Relaxed structures from a DFT study of Si substituting for Al at the coincidence interface of RuAl(110) with Ti(0001)

They can include metastable forms and reference structures, such as a clean host or a free molecule. Learned potentials proposed many of the starting structures, and made any amorphous part.

A periodic cell (Al59Ru60SiTi72), relaxed in r2SCAN with the first 38 atoms held:
192
Lattice="8.9482 4.2182 0 -2.9827 12.6547 0 -0.1492 -0.9537 22.2344" pbc="T T T"
Ti 2.856 1.254 19.24
Ti 2.778 13.701 19.25
Ti -0.05 1.439 19.283
Ti -1.22 3.969 19.327
Ti 4.975 8.47 19.323
Ti 6.72 10.925 19.283
Ti 3.974 11.203 19.319
Ti 5.659 13.474 19.33
Ti 6.041 5.853 19.366
Ti 3.259 6.085 19.406
Ti 0.498 6.358 19.377
Ti 2.273 8.807 19.404
Ti -0.477 9.043 19.405
Ti 7.348 3.346 19.546
Ti 4.458 3.516 19.536
Ti 1.592 3.727 19.467
Ti 1.17 11.446 19.471
Ti -1.696 11.624 19.53
Ru 5.856 7.551 21.419
Ru 5.816 11.782 21.43
Ru -0.094 3.385 21.458
Ru 2.894 3.369 21.535
Ru -0.136 7.584 21.454
Ru 2.866 7.565 21.456
Ru -0.166 11.747 21.544
Ru 2.815 11.728 21.479
Ru -0.139 -0.886 21.566
Ru 5.859 3.344 21.566
Al 1.38 1.241 21.705
Al 4.337 1.221 21.696
Al -1.605 5.46 21.748
Al 4.301 13.88 21.736
Al 4.407 5.44 21.793
Al 7.379 5.45 21.752
Al 1.424 5.458 21.792
Al -1.681 9.682 21.786
Al 1.304 9.677 21.804
Al 4.324 9.673 21.759
Ru 0.039 2.197 1.523
Ru 3.008 2.187 1.506
Al 1.525 4.3 1.509
Al 4.508 4.294 1.536
Al 7.481 4.295 1.543
Ru 0.026 6.407 1.54
Ru 6.013 6.413 1.547
Al -1.484 8.511 1.496
Al 1.514 8.516 1.503
Al 4.507 8.518 1.493
Al 7.491 8.521 1.488
Ru 5.988 10.624 1.533
Al -1.475 12.734 1.537
Al 1.506 12.729 1.517
Al 4.482 12.727 1.495
Ru 2.991 14.831 1.517
Ru 5.963 14.832 1.544
Ru 3.024 6.409 1.56
Ru 0.001 10.619 1.565
Ru 3.002 10.622 1.554
Ru 0.025 0.075 3.628
Ru 0.028 4.301 3.61
Ru 3.011 4.298 3.622
Ru 5.993 4.293 3.629
Ru 0.019 8.512 3.613
Ru 3.011 8.516 3.614
Ru 5.997 8.521 3.61
Ru 0.02 12.728 3.629
Ru 3.003 12.728 3.622
Ru 5.983 12.729 3.616
Al 1.523 2.187 3.651
Al 4.495 2.186 3.653
Al -1.466 6.407 3.667
Al 1.518 6.409 3.669
Al 4.514 6.408 3.67
Al 7.492 6.407 3.664
Al -1.483 10.62 3.678
Al 1.509 10.621 3.679
Al 4.502 10.622 3.675
Al 4.487 14.838 3.666
Al 1.516 4.303 5.706
Al 4.506 4.3 5.721
Al 7.492 4.301 5.721
Al -1.467 8.52 5.724
Al 1.515 8.519 5.718
Al 4.51 8.526 5.715
Al 7.497 8.52 5.712
Al -1.48 12.736 5.736
Al 1.505 12.733 5.724
Al 4.497 12.735 5.725
Ru 0.029 2.194 5.759
Ru 3.009 2.197 5.764
Ru 0.029 6.416 5.773
Ru 3.018 6.413 5.768
Ru 5.993 6.41 5.774
Ru 0.017 10.623 5.783
Ru 3.006 10.626 5.779
Ru 6.001 10.632 5.783
Ru 3.005 14.848 5.773
Ru 5.985 14.842 5.779
Al 1.514 2.182 7.846
Ru 0.06 4.31 7.845
Ru 3.028 4.319 7.848
Ru 3.012 8.525 7.836
Ru 6.025 8.528 7.832
Ru 2.994 12.728 7.84
Ru -0.007 0.073 7.882
Al 4.488 2.179 7.855
Ru 5.992 4.303 7.87
Al -1.431 6.415 7.915
Al 1.536 6.425 7.877
Al 4.505 6.435 7.882
Al 7.498 6.419 7.857
Ru 0.026 8.526 7.859
Al -1.484 10.624 7.91
Al 1.507 10.627 7.901
Al 4.507 10.626 7.892
Ru -0.002 12.722 7.854
Ru 5.995 12.731 7.856
Al 4.492 14.831 7.885
Al 4.561 8.511 9.812
Al 7.574 8.525 9.845
Al 1.462 12.728 9.838
Al 4.452 12.715 9.84
Al 1.572 4.266 9.857
Ti 4.511 4.321 9.899
Al 7.453 4.294 9.94
Al -1.477 8.502 9.888
Al 1.538 8.534 9.854
Al -1.522 12.726 9.879
Ru 0.037 2.199 10.075
Ru 2.998 2.173 10.059
Ru 6.03 6.459 10.089
Ru 2.963 14.807 10.087
Ru 0.111 6.41 10.2
Ru 3.019 6.455 10.167
Ru 0.007 10.631 10.235
Ru 3.008 10.604 10.177
Ru 6.013 10.593 10.186
Ru 5.947 14.799 10.179
Ti 4.389 2.031 12.1
Ti 1.503 2.194 12.096
Ti 7.575 6.582 12.124
Ti 4.667 6.751 12.145
Ti 6.361 9.153 12.217
Ti 3.588 9.342 12.216
Ti 2.606 12.082 12.226
Ti 4.274 14.461 12.164
Ti -0.037 -0.122 12.337
Ti 0.284 4.769 12.271
Si 1.927 7.081 12.3
Ti -0.783 7.298 12.331
Ti 0.892 9.656 12.33
Ti -1.852 9.994 12.302
Ti 5.392 11.833 12.259
Ti -0.17 12.326 12.268
Ti 5.975 4.3 12.396
Ti 3.055 4.549 12.356
Ti 2.883 1.271 14.52
Ti 0.038 1.501 14.537
Ti 2.724 13.704 14.51
Ti 7.375 3.375 14.635
Ti 1.67 3.756 14.645
Ti -1.121 4.06 14.573
Ti 6.149 5.957 14.575
Ti 3.324 6.176 14.574
Ti 0.621 6.381 14.569
Ti 5.044 8.497 14.622
Ti 2.209 8.646 14.562
Ti 6.709 10.821 14.592
Ti 3.87 11.059 14.552
Ti 1.088 11.323 14.612
Ti -1.722 11.581 14.645
Ti 5.529 13.451 14.551
Ti 4.51 3.607 14.652
Ti -0.634 8.982 14.652
Ti 4.327 1.966 16.976
Ti 1.467 2.168 16.994
Ti 7.581 6.628 16.979
Ti 4.779 6.858 17.006
Ti 2.006 7.126 17.048
Ti -0.78 7.375 17.021
Ti 6.474 9.249 17.025
Ti 3.671 9.507 16.996
Ti 0.897 9.739 17.047
Ti -1.922 9.95 17.05
Ti 5.335 11.841 16.967
Ti 2.519 12.061 17.009
Ti 4.201 14.398 17.005
Ti -0.138 -0.189 17.098
Ti 5.977 4.257 17.117
Ti 3.144 4.506 17.114
Ti 0.333 4.764 17.069
Ti -0.29 12.248 17.063

A periodic cell (Al60Ru60Ti72), relaxed in r2SCAN with the first 38 atoms held:
192
Lattice="8.9482 4.2182 0 -2.9827 12.6547 0 -0.1492 -0.9537 22.2344" pbc="T T T"
Ti 2.856 1.254 19.24
Ti 2.778 13.701 19.25
Ti -0.05 1.439 19.283
Ti -1.22 3.969 19.327
Ti 4.975 8.47 19.323
Ti 6.72 10.925 19.283
Ti 3.974 11.203 19.319
Ti 5.659 13.474 19.33
Ti 6.041 5.853 19.366
Ti 3.259 6.085 19.406
Ti 0.498 6.358 19.377
Ti 2.273 8.807 19.404
Ti -0.477 9.043 19.405
Ti 7.348 3.346 19.546
Ti 4.458 3.516 19.536
Ti 1.592 3.727 19.467
Ti 1.17 11.446 19.471
Ti -1.696 11.624 19.53
Ru 5.856 7.551 21.419
Ru 5.816 11.782 21.43
Ru -0.094 3.385 21.458
Ru 2.894 3.369 21.535
Ru -0.136 7.584 21.454
Ru 2.866 7.565 21.456
Ru -0.166 11.747 21.544
Ru 2.815 11.728 21.479
Ru -0.139 -0.886 21.566
Ru 5.859 3.344 21.566
Al 1.38 1.241 21.705
Al 4.337 1.221 21.696
Al -1.605 5.46 21.748
Al 4.301 13.88 21.736
Al 4.407 5.44 21.793
Al 7.379 5.45 21.752
Al 1.424 5.458 21.792
Al -1.681 9.682 21.786
Al 1.304 9.677 21.804
Al 4.324 9.673 21.759
Ru 0.038 2.198 1.521
Ru 3.006 2.187 1.505
Al 1.525 4.301 1.507
Al 4.507 4.295 1.534
Al 7.481 4.296 1.541
Ru 0.025 6.408 1.54
Ru 6.011 6.414 1.547
Al -1.483 8.512 1.496
Al 1.513 8.516 1.503
Al 4.505 8.519 1.493
Al 7.49 8.521 1.487
Ru 5.988 10.625 1.532
Al -1.475 12.734 1.535
Al 1.505 12.73 1.515
Al 4.481 12.727 1.494
Ru 2.991 14.831 1.515
Ru 5.963 14.832 1.542
Ru 3.024 6.41 1.56
Ru 0.001 10.619 1.564
Ru 3.001 10.623 1.552
Ru 0.026 0.077 3.624
Al 1.522 2.19 3.647
Al 4.494 2.188 3.648
Ru 0.026 4.303 3.606
Ru 3.01 4.299 3.619
Ru 5.992 4.296 3.626
Ru 0.02 8.514 3.615
Ru 3.008 8.517 3.614
Ru 5.995 8.522 3.609
Ru 0.019 12.73 3.627
Ru 3.001 12.73 3.619
Ru 5.982 12.731 3.613
Al -1.466 6.409 3.666
Al 1.518 6.41 3.669
Al 4.51 6.41 3.673
Al 7.492 6.409 3.659
Al -1.482 10.621 3.676
Al 1.508 10.622 3.678
Al 4.498 10.623 3.671
Al 4.487 14.84 3.66
Al 1.513 4.304 5.699
Al 4.504 4.304 5.717
Al 7.495 4.302 5.714
Al -1.469 8.521 5.723
Al 1.517 8.522 5.725
Al 4.505 8.526 5.718
Al 7.495 8.524 5.71
Al -1.48 12.737 5.735
Al 1.502 12.735 5.721
Al 4.494 12.738 5.72
Ru 0.028 2.195 5.754
Ru 3.008 2.199 5.758
Ru 0.031 6.418 5.773
Ru 3.012 6.412 5.774
Ru 5.995 6.412 5.769
Ru 0.016 10.626 5.782
Ru 3.004 10.627 5.779
Ru 5.995 10.633 5.774
Ru 5.984 14.844 5.773
Ru 3.004 14.851 5.765
Al 1.511 2.187 7.836
Al 4.492 2.181 7.844
Ru 0.059 4.316 7.835
Ru 3.02 4.317 7.844
Ru 6.023 8.528 7.832
Ru 2.989 12.73 7.835
Ru 5.986 12.734 7.847
Ru -0.004 0.075 7.882
Ru 6.002 4.305 7.856
Al -1.448 6.417 7.892
Al 1.527 6.431 7.895
Al 4.513 6.436 7.869
Al 7.506 6.423 7.855
Ru 0.021 8.525 7.861
Ru 3.011 8.521 7.851
Al -1.487 10.627 7.902
Al 1.505 10.624 7.901
Al 4.502 10.624 7.888
Ru -0.002 12.73 7.853
Al 4.492 14.832 7.876
Al 4.566 8.51 9.824
Al 7.572 8.519 9.84
Al 1.457 12.736 9.84
Al 4.446 12.718 9.831
Al 1.559 4.32 9.866
Ti 4.537 4.321 9.86
Al 7.463 4.3 9.944
Al -1.491 8.511 9.874
Al 1.534 8.517 9.877
Al -1.516 12.731 9.883
Ru 2.996 2.192 10.041
Ru 0.064 2.21 10.071
Ru 3.054 6.463 10.135
Ru 6.043 6.457 10.082
Ru 2.964 14.809 10.079
Ru 0.054 6.417 10.194
Ru 0.001 10.634 10.215
Ru 3.002 10.619 10.178
Ru 6.005 10.596 10.17
Ru 5.944 14.803 10.175
Ti 4.395 2.006 12.077
Ti 1.529 2.18 12.114
Ti 7.605 6.569 12.093
Al 3.121 4.47 12.21
Ti 4.716 6.705 12.154
Ti 6.356 9.132 12.224
Ti 3.603 9.376 12.218
Ti 5.373 11.833 12.236
Ti 2.615 12.114 12.234
Ti 4.276 14.48 12.163
Ti -0.031 -0.116 12.343
Ti 0.241 4.747 12.296
Ti 1.889 6.977 12.35
Ti -0.849 7.271 12.33
Ti 0.912 9.712 12.315
Ti -1.851 9.999 12.298
Ti -0.163 12.321 12.271
Ti 6.031 4.297 12.413
Ti 0.057 1.517 14.534
Ti 5.525 13.431 14.542
Ti 2.729 13.72 14.509
Ti 2.887 1.227 14.553
Ti 4.484 3.59 14.59
Ti 1.725 3.827 14.552
Ti -1.132 4.021 14.579
Ti 6.206 5.959 14.591
Ti 3.362 6.086 14.606
Ti 4.984 8.439 14.586
Ti 2.212 8.671 14.627
Ti -0.6 8.939 14.596
Ti 6.657 10.811 14.592
Ti 3.871 11.057 14.558
Ti 1.082 11.316 14.619
Ti -1.711 11.571 14.648
Ti 7.399 3.356 14.651
Ti 0.507 6.372 14.695
Ti 4.336 1.972 16.978
Ti 1.471 2.191 16.985
Ti 7.581 6.613 17
Ti 4.788 6.855 17.018
Ti -0.799 7.39 17.031
Ti 6.479 9.247 17.009
Ti 3.676 9.51 17.003
Ti 0.884 9.728 17.039
Ti -1.918 9.951 17.044
Ti 5.326 11.847 16.98
Ti 2.513 12.059 17.008
Ti 4.211 14.395 17.011
Ti -0.13 -0.179 17.089
Ti 5.965 4.253 17.116
Ti 3.143 4.5 17.092
Ti 0.34 4.747 17.081
Ti 2.019 7.123 17.072
Ti -0.292 12.253 17.07

A periodic cell (Al59Ru60SiTi72), relaxed in r2SCAN with the first 38 atoms held:
192
Lattice="8.9482 4.2182 0 -2.9827 12.6547 0 -0.1492 -0.9537 22.2344" pbc="T T T"
Ti 2.856 1.254 19.24
Ti 2.778 13.701 19.25
Ti -0.05 1.439 19.283
Ti -1.22 3.969 19.327
Ti 4.975 8.47 19.323
Ti 6.72 10.925 19.283
Ti 3.974 11.203 19.319
Ti 5.659 13.474 19.33
Ti 6.041 5.853 19.366
Ti 3.259 6.085 19.406
Ti 0.498 6.358 19.377
Ti 2.273 8.807 19.404
Ti -0.477 9.043 19.405
Ti 7.348 3.346 19.546
Ti 4.458 3.516 19.536
Ti 1.592 3.727 19.467
Ti 1.17 11.446 19.471
Ti -1.696 11.624 19.53
Ru 5.856 7.551 21.419
Ru 5.816 11.782 21.43
Ru -0.094 3.385 21.458
Ru 2.894 3.369 21.535
Ru -0.136 7.584 21.454
Ru 2.866 7.565 21.456
Ru -0.166 11.747 21.544
Ru 2.815 11.728 21.479
Ru -0.139 -0.886 21.566
Ru 5.859 3.344 21.566
Al 1.38 1.241 21.705
Al 4.337 1.221 21.696
Al -1.605 5.46 21.748
Al 4.301 13.88 21.736
Al 4.407 5.44 21.793
Al 7.379 5.45 21.752
Al 1.424 5.458 21.792
Al -1.681 9.682 21.786
Al 1.304 9.677 21.804
Al 4.324 9.673 21.759
Ru 0.033 2.185 1.523
Ru 3.001 2.176 1.505
Al 1.521 4.289 1.512
Al 4.502 4.283 1.537
Al 7.475 4.284 1.546
Ru 0.022 6.394 1.541
Ru 6.007 6.401 1.549
Al -1.488 8.5 1.498
Al 1.505 8.504 1.505
Al 4.5 8.507 1.495
Al 7.488 8.51 1.49
Ru 5.984 10.61 1.533
Al -1.484 12.723 1.54
Al 1.498 12.718 1.518
Al 4.478 12.716 1.497
Ru 2.986 14.82 1.515
Ru 5.958 14.821 1.541
Ru 3.02 6.396 1.561
Ru -0.005 10.607 1.563
Ru 2.996 10.609 1.552
Ru 0.011 0.055 3.636
Al 1.512 2.166 3.649
Al 4.482 2.164 3.646
Ru 0.021 4.278 3.615
Ru 3.003 4.276 3.627
Ru 5.982 4.274 3.636
Ru 0.008 8.49 3.62
Ru 2.997 8.494 3.617
Ru 5.986 8.498 3.61
Ru 0.008 12.707 3.629
Ru 2.99 12.707 3.621
Ru 5.973 12.706 3.618
Al -1.474 6.385 3.667
Al 1.511 6.386 3.669
Al 4.5 6.387 3.673
Al 7.483 6.386 3.663
Al -1.492 10.597 3.674
Al 1.499 10.598 3.675
Al 4.485 10.601 3.668
Al 4.475 14.817 3.658
Al 1.518 4.273 5.723
Al 4.492 4.272 5.74
Al 7.467 4.269 5.747
Al -1.481 8.485 5.739
Al 1.496 8.489 5.732
Al 4.489 8.492 5.717
Al 7.479 8.494 5.711
Al -1.492 12.701 5.74
Al 1.485 12.702 5.722
Al 4.475 12.704 5.722
Ru 0.016 2.161 5.759
Ru 2.992 2.159 5.757
Ru 0.022 6.385 5.772
Ru 3 6.386 5.774
Ru 5.983 6.383 5.766
Ru 0.005 10.587 5.777
Ru 2.987 10.593 5.779
Ru 5.973 10.602 5.768
Ru 2.986 14.815 5.757
Ru 5.966 14.806 5.767
Al 1.507 2.148 7.847
Al 4.473 2.154 7.848
Ru 0.037 4.266 7.832
Al -1.476 6.358 7.85
Ru 5.989 8.483 7.826
Ru 2.957 12.689 7.831
Ru -0.002 0.034 7.887
Ru 3.01 4.274 7.866
Ru 5.98 4.268 7.885
Al 1.516 6.381 7.895
Al 4.492 6.376 7.885
Al 7.477 6.371 7.859
Ru -0.016 8.474 7.915
Ru 2.992 8.485 7.852
Al -1.497 10.593 7.861
Al 1.478 10.572 7.902
Al 4.48 10.59 7.887
Ru -0.014 12.682 7.865
Ru 5.975 12.693 7.881
Al 4.463 14.801 7.856
Si -1.553 8.464 9.807
Al 4.543 8.487 9.835
Al 7.53 8.471 9.822
Al 4.377 12.695 9.828
Al 7.461 4.25 9.936
Al 1.548 4.263 9.866
Al 4.505 4.27 9.913
Al 1.543 8.463 9.899
Al -1.516 12.658 9.91
Al 1.422 12.679 9.863
Ru 2.981 2.146 10.058
Ru 0.035 2.163 10.061
Ru -0.014 6.384 10.144
Ru 6.015 6.416 10.101
Ru 6.003 10.62 10.132
Ru 5.932 14.718 10.088
Ru 2.95 14.79 10.067
Ru 3.023 6.396 10.184
Ru -0.06 10.471 10.175
Ru 2.969 10.596 10.19
Ti 4.41 2.049 12.082
Ti 1.518 2.219 12.078
Ti 7.591 6.602 12.098
Ti 4.318 14.536 12.104
Ti 4.747 6.809 12.209
Ti -0.735 7.458 12.203
Ti 6.444 9.22 12.212
Ti -1.785 10.062 12.171
Ti 5.453 11.926 12.205
Ti 2.703 12.19 12.238
Ti 3.104 4.55 12.342
Ti 0.258 4.784 12.253
Ti 3.714 9.487 12.255
Ti 1.018 9.862 12.33
Ti -0.135 12.389 12.322
Ti -0.04 -0.084 12.376
Ti 6.004 4.324 12.386
Ti 1.978 7.077 12.361
Ti 2.906 1.343 14.518
Ti 0.078 1.554 14.535
Ti 6.728 10.888 14.545
Ti 5.589 13.516 14.507
Ti 2.778 13.767 14.504
Ti 4.536 3.633 14.644
Ti 1.7 3.861 14.606
Ti -1.111 4.055 14.577
Ti 6.211 5.976 14.569
Ti 3.397 6.176 14.631
Ti 0.549 6.406 14.615
Ti 5.043 8.503 14.591
Ti 2.251 8.759 14.629
Ti -0.553 9.019 14.56
Ti 3.929 11.131 14.557
Ti 1.142 11.416 14.631
Ti -1.671 11.61 14.623
Ti 7.399 3.406 14.652
Ti 4.349 1.974 16.975
Ti 1.479 2.206 16.985
Ti 7.597 6.629 16.992
Ti 4.813 6.881 17.024
Ti -0.774 7.408 17.003
Ti 6.49 9.277 17.009
Ti 3.692 9.525 17.005
Ti 0.896 9.761 17.047
Ti -1.906 9.966 17.023
Ti 5.351 11.866 16.97
Ti 2.532 12.071 17.017
Ti 4.221 14.407 16.998
Ti -0.119 -0.174 17.096
Ti 5.982 4.27 17.118
Ti 3.155 4.507 17.12
Ti 0.351 4.782 17.073
Ti 2.016 7.147 17.067
Ti -0.285 12.273 17.07

A slab (Al59Ru60SiTi72, net moment 22 μB), relaxed in r2SCAN with the first 38 atoms held:
192
Lattice="8.9482 4.2182 0 -2.9827 12.6547 0 0 0 32.91" pbc="T T F"
Ti -0.05 1.439 13.501
Ti 7.728 8.187 13.545
Ti 4.975 8.47 13.54
Ti 6.72 10.925 13.5
Ti 3.974 11.203 13.536
Ti 5.659 13.474 13.548
Ti 2.778 13.701 13.467
Ti -0.127 13.909 13.457
Ti 6.041 5.853 13.583
Ti 3.259 6.085 13.623
Ti 0.498 6.358 13.594
Ti 2.273 8.807 13.621
Ti -0.477 9.043 13.622
Ti 1.592 3.727 13.684
Ti 1.17 11.446 13.688
Ti -1.696 11.624 13.747
Ti 4.458 3.516 13.753
Ti 4.365 16.001 13.763
Ru 5.856 7.551 15.637
Ru 5.816 11.782 15.647
Ru -0.094 3.385 15.675
Ru -0.136 7.584 15.672
Ru 2.866 7.565 15.673
Ru 2.815 11.728 15.696
Ru 5.859 3.344 15.783
Ru 2.894 3.369 15.753
Ru -0.166 11.747 15.761
Ru 5.826 15.987 15.783
Al 1.38 1.241 15.922
Al 1.354 13.876 15.913
Al 4.407 5.44 16.011
Al 7.379 5.45 15.969
Al 1.424 5.458 16.01
Al -1.681 9.682 16.003
Al 1.304 9.677 16.021
Al 4.324 9.673 15.977
Al 7.343 9.678 15.965
Al 4.301 13.88 15.953
Ti 1.512 2.213 6.514
Ti 7.641 6.651 6.512
Ti 4.826 6.881 6.53
Ti 2.019 7.127 6.535
Ti -0.79 7.367 6.515
Ti 6.489 9.223 6.527
Ti 3.677 9.455 6.525
Ti 0.877 9.702 6.537
Ti -1.933 9.942 6.522
Ti 5.333 11.82 6.499
Ti 2.506 12.053 6.51
Ti -0.311 12.278 6.54
Ti 4.185 14.401 6.515
Ti 1.352 14.639 6.521
Ti 5.995 4.296 6.556
Ti 3.179 4.543 6.561
Ti 0.362 4.779 6.551
Ti 5.826 16.717 6.557
Ti 6.705 10.844 8.742
Ti 3.885 11.078 8.738
Ti 5.561 13.434 8.745
Ti 2.742 13.665 8.739
Ti 0.074 1.472 8.753
Ti 4.548 3.586 8.815
Ti 1.735 3.805 8.802
Ti 6.2 5.919 8.766
Ti 3.377 6.157 8.787
Ti 0.568 6.391 8.778
Ti 7.863 8.252 8.779
Ti 5.049 8.492 8.782
Ti 2.235 8.731 8.796
Ti -0.577 8.971 8.778
Ti 1.07 11.314 8.781
Ti -1.749 11.54 8.807
Ti -0.089 13.896 8.751
Ti 4.376 16 8.816
Ti 1.461 2.2 11.225
Ti 7.577 6.622 11.224
Ti 4.793 6.871 11.242
Ti -0.789 7.393 11.222
Ti 6.477 9.264 11.239
Ti 3.677 9.512 11.232
Ti 5.325 11.85 11.189
Ti 2.501 12.054 11.225
Ti 4.211 14.399 11.23
Ti 1.35 14.634 11.217
Ti 5.973 4.261 11.319
Ti 3.15 4.507 11.322
Ti 0.346 4.779 11.287
Ti 2.003 7.14 11.266
Ti 0.887 9.743 11.263
Ti -1.914 9.948 11.252
Ti -0.305 12.254 11.272
Ti 5.826 16.687 11.3
Al 4.355 7.561 17.948
Al 7.342 7.563 17.944
Ru -0.112 1.238 17.973
Al 1.373 3.342 17.965
Al 4.357 3.336 17.989
Ru -0.125 5.448 17.989
Ru 2.873 5.449 18.011
Ru 5.862 5.453 17.999
Al -1.634 7.554 17.953
Al 1.36 7.557 17.958
Ru -0.149 9.663 18.013
Ru 2.85 9.665 18.001
Ru 5.838 9.666 17.981
Al -1.627 11.775 17.994
Al 1.355 11.771 17.973
Al 4.332 11.769 17.952
Ru -0.127 13.883 17.956
Ru 2.84 13.873 17.966
Ru 5.813 13.875 17.991
Al 4.348 15.991 17.998
Al 1.372 1.228 20.094
Ru -0.124 3.338 20.074
Ru 2.859 3.337 20.084
Ru 5.84 3.336 20.093
Al 1.365 5.448 20.112
Al 4.356 5.449 20.116
Al 7.341 5.448 20.109
Ru -0.134 7.554 20.076
Ru 2.855 7.555 20.073
Ru 5.843 7.558 20.069
Al -1.633 9.661 20.116
Al 1.36 9.661 20.117
Al 4.345 9.662 20.108
Al 7.328 9.665 20.108
Ru -0.128 11.772 20.093
Ru 2.85 11.772 20.087
Ru 5.829 11.771 20.078
Al 1.359 13.881 20.095
Al 4.334 13.88 20.104
Ru 5.837 15.992 20.094
Ru -0.118 1.232 22.213
Al 1.369 3.338 22.181
Al 4.35 3.337 22.193
Ru -0.124 5.444 22.216
Ru 2.856 5.448 22.222
Ru 5.837 5.451 22.216
Al -1.625 7.553 22.191
Al 1.359 7.556 22.184
Al 4.343 7.556 22.176
Al 7.33 7.556 22.177
Ru -0.131 9.662 22.218
Ru 2.855 9.664 22.222
Ru 5.831 9.662 22.216
Al -1.62 11.772 22.2
Al 1.363 11.772 22.2
Al 4.345 11.774 22.195
Ru -0.128 13.881 22.215
Ru 2.852 13.882 22.213
Ru 5.833 13.881 22.215
Al 4.348 15.994 22.201
Al 1.364 1.233 24.328
Ru -0.138 3.339 24.292
Ru 2.862 3.339 24.286
Ru 5.841 3.34 24.303
Al 1.36 5.443 24.331
Al 7.333 5.433 24.292
Al 4.351 5.451 24.33
Ru -0.133 7.552 24.297
Ru 2.848 7.554 24.281
Ru 5.85 7.555 24.291
Al -1.625 9.662 24.312
Al 1.357 9.663 24.32
Al 4.346 9.658 24.331
Al 7.326 9.678 24.294
Ru -0.132 11.773 24.304
Ru 2.856 11.772 24.303
Ru 5.832 11.769 24.304
Al 1.367 13.882 24.316
Al 4.346 13.883 24.31
Ru 5.841 15.994 24.308
Si 7.33 7.555 26.245
Ru -0.162 1.321 26.408
Al 1.416 3.336 26.379
Al 4.374 3.369 26.386
Ru -0.17 5.353 26.409
Ru 2.855 5.447 26.415
Ru 5.881 5.54 26.408
Al -1.625 7.517 26.379
Al 1.334 7.525 26.38
Al 4.294 7.555 26.375
Ru 5.873 9.57 26.41
Ru -0.152 9.662 26.409
Ru 2.831 9.654 26.414
Al 4.359 11.731 26.391
Al -1.633 11.813 26.394
Al 1.362 11.771 26.385
Ru -0.104 13.891 26.411
Ru 2.874 13.881 26.407
Ru 5.834 13.881 26.409
Al 4.35 16.029 26.384
